DFT results

CaCl₆EuSn [P3m1, #156] was studied in the free ion's multiplets, where its free f ion's effective moment at 300 K equals 7.9 μB. Within the free ion's multiplets, elpasolite CeCl₆Cs₂Na is found to have a free f ion's effective moment at 300 K of 2.6 μB.